DFT results

- Al4PAs2Sb [Pmm2], neutral Sb vacancy, 32-atom cell: r2SCAN mean outward NN displacement Δr around the defect -0.245 Å, greatest distance moved by any host atom 0.629 Å
- Sc4InAlN6 [Cm, #8], neutral Sc vacancy (VSc) (site 3 of 4), supercell size: 36 atoms: PBEsol mean outward NN displacement Δr around the defect 0.154 Å, greatest distance moved by any host atom 0.210 Å
- GeSb2Se4 [R-3m], neutral Ge-on-Sb antisite, under +1.5% of biaxial strain in the (0001) plane (on the ordered crystal's own axes), 28-atom cell: PBEsol mean outward NN displacement Δr around the defect -0.184 Å, greatest distance moved by any host atom 0.311 Å
- InGa4Al2Sb7 [P1], neutral Sb vacancy (site 2 of 7), 28-atom cell: PBE mean outward NN displacement Δr around the defect -0.336 Å, greatest distance moved by any host atom 0.931 Å
- Al2GaP2As [P3m1], neutral Al vacancy (next to 4 P), 24-atom cell: PBE mean outward NN displacement Δr around the defect -0.002 Å, greatest distance moved by any host atom 0.072 Å
- beta-pyrochlore CsOs2O6, neutral Cs vacancy (VCs), supercell size: 36 atoms: PBEsol mean outward NN displacement Δr around the defect 0.050 Å, greatest distance moved by any host atom 0.175 Å
- In3Ga2AlP6 [P3m1, #156], neutral Ga vacancy (VGa) (site 1 of 2), supercell size: 36 atoms: PBE mean outward NN displacement Δr around the defect -0.001 Å, greatest distance moved by any host atom 0.165 Å
- BaBe3O4 [P-62c], neutral Be vacancy (3-fold site), 64-atom cell: PBE mean outward NN displacement Δr around the defect 0.219 Å, greatest distance moved by any host atom 0.219 Å